HSE06 on r²SCAN geometries run on amorphous indium-gallium oxide (1:5 In:Ga), Ga atom (bonded to 4 O; 3.07 Å from the defect) at an O vacancy holding one H (charge +1; as H on metal; the missing O was bonded to 3 Ga; nearest metals Ga at 1.9 Å, Ga at 2.1 Å, Ga at 2.4 Å, Ga at 3.4 Å and Ga at 3.6 Å) (remark: such values missed their lab check; a learned potential made the glass; includes a lasting rearrangement of the glass; the sign means little, as η is near 1) finished: gallium-71 quadrupolar coupling C_Q = 11.7 MHz
LAK on r²SCAN geometries run on amorphous gallium-zinc oxide (1:1 Ga:Zn), Ga atom (with a share of the trapped electrons; neighbours O at 1.86 and 1.94 Å; H at 1.59 Å; nearest metal Zn at 2.39 Å; 1.39 Å from the defect) at an O vacancy with one H 2.4 Å away (charge -1; as H on metal; the missing O was bonded to 1 Ga and 2 Zn; the metals nearest to the vacant site are Ga at 1.4 Å, Zn at 1.6 Å, Zn at 1.7 Å, Ga at 3.3 Å and Ga at 3.4 Å) (remark: such values missed their lab check; a learned potential made the glass; metals trap two of the electrons) finished: gallium-71 quadrupolar coupling C_Q = 21.0 MHz, electric-field-gradient (EFG) asymmetry η = 0.72
HSE06 on r²SCAN geometries run on amorphous gallium-zinc oxide (2:1 Ga:Zn), Ga atom (bonded to 5 O at 1.81 to 2.08 Å), non-defective cell, melt-quench realization 4 (remark: such values missed their lab check; a learned potential made the glass) finished: gallium-71 quadrupolar coupling C_Q = -20.3 MHz
HSE06 on r²SCAN geometries run on amorphous gallium-zinc oxide (5:1 Ga:Zn), Ga atom (bonded to 4 O; 2.35 Å from the defect) at an O vacancy holding two H (charge +2; as one H on metal and a hydroxyl; the missing O was bonded to 3 Ga; nearest metals Ga at 1.8 Å, Ga at 1.8 Å, Ga at 2.5 Å, Ga at 3.3 Å and Ga at 3.4 Å) (remark: such values missed their lab check; a learned potential made the glass) finished: gallium-71 quadrupolar coupling C_Q = 20.1 MHz
r2SCAN run on amorphous oxide with a metal composition of In:Ga:Zn = 1:4:1, Ga atom (neighbours O at 1.84, 1.85 and 1.86 Å; H at 1.67 Å; nearest metal Zn at 2.94 Å; 1.67 Å from the defect) at an O vacancy holding one H (charge +1; as H on metal; the missing O was bonded to 3 Ga; nearest metals Ga at 1.7 Å, Ga at 1.9 Å, Ga at 2.4 Å, Ga at 3.6 Å and Ga at 3.8 Å) (remark: such values missed their lab check; a learned potential made the glass) finished: gallium-71 quadrupolar coupling C_Q = 28.4 MHz, electric-field-gradient (EFG) asymmetry η = 0.35
LAK on r²SCAN geometries run on amorphous indium-gallium oxide (1:2 In:Ga), Ga atom (bonded to 4 O; 2.76 Å from the defect) at interstitial H (charge -1; as a hydroxyl; nearest metals Ga at 2.4 Å, Ga at 2.5 Å, Ga at 2.8 Å, In at 2.9 Å and In at 3.2 Å) (remark: such values missed their lab check; a learned potential made the glass; metals trap two of the electrons, and in HSE06 such forms are almost never as stable as charge +1; includes a lasting rearrangement of the glass) finished: gallium-71 quadrupolar coupling C_Q = 19.5 MHz